Calculated properties

Crystal; Symmetry; System; Method; Remark; Result
amorphous InGaZnO4 with a low mass density of 5.53 g cm⁻³; -; "H atom (neighbours Zn at 1.66 Å (which has 3 O), Ga at 1.67 Å (3 O); nearest O at 2.80 and 2.83 Å) at an O vacancy holding one H (charge +1; as H on metal; the missing O was bonded to 1 Ga and 2 Zn; nearest metals Ga at 1.7 Å, Zn at 2.0 Å, Ga at 3.0 Å, Zn at 3.1 Å and Ga at 3.7 Å)"; r2SCAN; "such values missed their lab check, which had only other elements; a learned potential made the glass"; "C_Q (e²qQ/h) of ²H 0.077 MHz; electric-field-gradient (EFG) asymmetry η 0.33"
alpha-quartz SiO2; P3221; interstitial K, in its lowest form at each charge; r2SCAN; "a doubtful state; not checked against measurements"; (+/-) charge transition level above the VBM 5.71 eV